{"formula": "As2 Se3", "sg": "No. 12", "case": "H dopant on a Se site (H_Se), 4i site, CN = 3 (As), mean d = 2.64 Å", "xc": "DD-RSH-CAM", "distance from the H atom to its nearest neighbour, As (charge +1) [Å]": 1.54, "displacement of the H atom from the lattice site (charge +1) [Å]": 1.02, "distance from the H atom to its nearest neighbour, As (charge -1) [Å]": 1.54, "displacement of the H atom from the lattice site (charge -1) [Å]": 1.10}
{"formula": "As1 Ge1 Se1", "sg": "No. 52", "case": "H interstitial defect (H_i)", "xc": "HSE06 hybrid DFT", "distance from the H atom to its nearest neighbour, As (charge +1) [Å]": 1.51, "distance from the H atom to its nearest neighbour, As (charge -1) [Å]": 1.56}